Relaxed structures from a DFT study of these cases:
- interstitial N in Ti5Si3 (P63/mcm)
- interstitial N next to a vacancy of Ti in Ti5Si3 (P63/mcm)
- N on Si's site in Ti5Si3 (P63/mcm)
- N at a vacancy of Si near Si on Ti's site in Ti5Si3 (P63/mcm)

They can include metastable forms and reference structures, such as a clean host or a free molecule. Learned potentials proposed many of the starting structures, and made any amorphous part.

A periodic cell (NSi72Ti119), relaxed in r2SCAN:
192
Lattice="14.8872 0 0 -7.4436 12.8927 0 0 0 15.3462" pbc="T T T"
Ti 11.149 2.139 0.002
Ti -3.716 10.74 0.002
Ti 3.713 10.741 0.001
Ti 3.608 2.281 0.053
Ti 0.221 4.24 0.176
N 2.704 4.536 0.945
Si 13.409 2.515 1.247
Ti 4.614 4.84 1.236
Si -0.75 6.437 1.244
Ti 1.932 6.371 1.247
Si 2.926 0.012 1.254
Ti 5.581 0.005 1.292
Ti 0.866 1.492 1.301
Ti 8.353 1.613 1.268
Si 5.949 2.546 1.272
Si 9.715 3.916 1.294
Ti -2.778 4.832 1.313
Si 6.643 6.444 1.268
Ti 9.308 6.439 1.279
Ti -2.775 8.026 1.27
Ti 4.656 8.056 1.274
Si 2.262 8.948 1.28
Si -5.168 8.959 1.277
Si -1.459 10.36 1.297
Si 5.985 10.363 1.276
Ti -6.504 11.275 1.274
Ti 0.933 11.265 1.273
Si 2.905 12.891 1.295
Ti 5.576 12.891 1.286
Ti 3.649 2.166 2.551
Ti 11.183 2.155 2.563
Si -0.115 4.236 2.602
Ti 7.445 4.3 2.552
Ti 0.003 8.551 2.552
Ti 7.447 8.591 2.555
Ti -3.728 10.744 2.555
Ti 3.718 10.731 2.555
Ti 2.717 4.736 3.686
Si 4.516 0.003 3.817
Ti 6.498 1.619 3.83
Si 1.425 2.474 3.845
Si 8.893 2.522 3.824
Si 5.155 3.932 3.783
Ti 10.231 4.838 3.838
Ti -1.854 6.439 3.824
Si 0.806 6.445 3.815
Ti 5.565 6.446 3.828
Si 8.241 6.444 3.841
Ti 2.8 8.032 3.831
Ti 10.238 8.049 3.836
Si -2.258 8.964 3.817
Si 5.179 8.969 3.837
Si 1.455 10.351 3.827
Si 8.902 10.355 3.84
Ti -0.935 11.28 3.842
Ti 6.511 11.283 3.832
Ti -5.597 12.871 3.827
Ti 1.845 12.884 3.842
Si 4.503 12.879 3.831
Ti 13.914 1.582 3.851
Si 12.587 3.898 3.871
Ti 3.723 2.145 5.084
Ti 11.143 2.131 5.123
Ti -0.009 4.291 5.054
Ti 7.42 4.289 5.105
Ti 0.001 8.587 5.113
Ti 7.442 8.593 5.115
Ti -3.715 10.739 5.11
Ti 3.713 10.738 5.115
Si 2.25 3.916 6.348
Ti 13.021 0.001 6.387
Ti 0.927 1.615 6.369
Ti 8.365 1.608 6.39
Si 5.973 2.524 6.398
Si 13.425 2.529 6.387
Si 9.698 3.919 6.396
Ti 4.635 4.84 6.367
Ti 12.097 4.828 6.377
Si -0.799 6.433 6.387
Ti 1.86 6.435 6.36
Si 6.632 6.444 6.386
Ti 9.297 6.444 6.395
Ti -2.787 8.048 6.385
Ti 4.656 8.063 6.395
Si -5.177 8.969 6.39
Si 2.266 8.962 6.394
Si -1.458 10.361 6.396
Si 5.983 10.367 6.391
Ti 0.929 11.272 6.396
Ti 8.373 11.275 6.391
Si -4.531 12.889 6.389
Ti -1.867 12.89 6.386
Si 2.909 12.887 6.4
Ti 11.167 2.15 7.676
Ti 3.706 2.154 7.657
Ti 0.006 4.29 7.656
Ti 7.44 4.297 7.668
Ti 0 8.587 7.67
Ti 7.445 8.593 7.671
Ti -3.722 10.745 7.671
Ti 3.718 10.74 7.673
Si 1.454 2.526 8.946
Si 5.175 3.921 8.937
Si 0.806 6.438 8.94
Ti 5.585 6.446 8.948
Si -2.263 8.971 8.949
Ti 1.858 0.001 8.951
Si 4.522 0.008 8.953
Si 11.971 0 8.952
Ti -0.93 1.612 8.952
Ti 6.509 1.617 8.953
Si 8.904 2.525 8.952
Si -2.253 3.921 8.952
Ti 2.786 4.83 8.95
Ti 10.239 4.834 8.956
Ti -1.855 6.443 8.956
Si 8.25 6.444 8.954
Ti -4.653 8.06 8.951
Ti 2.792 8.053 8.953
Si 5.181 8.972 8.951
Si -5.983 10.369 8.95
Si 1.455 10.362 8.957
Ti -0.935 11.282 8.954
Ti 6.513 11.279 8.95
Ti 1.862 12.89 8.956
Ti 3.716 2.16 10.234
Ti 11.174 2.153 10.238
Ti 0.01 4.298 10.239
Ti 7.443 4.294 10.229
Ti -0.001 8.585 10.234
Ti 7.449 8.599 10.229
Ti -3.718 10.748 10.233
Ti 3.723 10.747 10.231
Si 2.917 0.009 11.508
Ti 5.576 0.004 11.529
Si 10.365 0.007 11.517
Ti 13.031 0.003 11.513
Ti 0.937 1.622 11.511
Ti 8.372 1.616 11.513
Si -1.443 2.531 11.522
Si 5.978 2.529 11.514
Si 2.262 3.924 11.544
Si 9.714 3.922 11.52
Ti -2.778 4.828 11.539
Ti 4.652 4.843 11.494
Si -0.797 6.434 11.525
Ti 1.865 6.447 11.511
Si 6.643 6.448 11.496
Ti 9.309 6.448 11.507
Ti -2.784 8.052 11.51
Ti 4.657 8.06 11.505
Si -5.172 8.975 11.514
Si 2.267 8.973 11.503
Si -1.454 10.366 11.518
Si 5.989 10.369 11.511
Ti -6.508 11.281 11.51
Ti 0.934 11.283 11.509
Ti 3.723 2.157 12.822
Ti 11.188 2.164 12.801
Ti 0.01 4.302 12.847
Ti 7.446 4.301 12.788
Ti 0.009 8.582 12.792
Ti 7.447 8.59 12.786
Ti 3.722 10.743 12.788
Ti -3.715 10.76 12.795
Si 1.436 2.491 14.026
Ti 5.6 6.453 14.05
Si 4.508 0.032 14.127
Ti 9.303 0.002 14.071
Ti 6.515 1.618 14.066
Ti 13.951 1.598 14.089
Si 8.908 2.53 14.056
Si 5.199 3.929 14.059
Ti 10.269 4.835 14.084
Ti -1.84 6.443 14.091
Si 0.813 6.439 14.105
Si 8.265 6.442 14.067
Ti -4.645 8.059 14.066
Ti 2.792 8.064 14.056
Si -2.259 8.974 14.058
Si 5.182 8.973 14.067
Si -5.981 10.361 14.061
Si 1.455 10.372 14.058
Ti -0.936 11.298 14.077
Ti 6.518 11.284 14.072
Ti -5.587 12.881 14.067
Si 4.524 12.887 14.063
Si -2.204 3.913 14.161
Ti 2.802 4.822 14.157
Ti 7.464 4.294 15.344
Ti 0 8.615 15.338
Ti 7.451 8.593 15.343
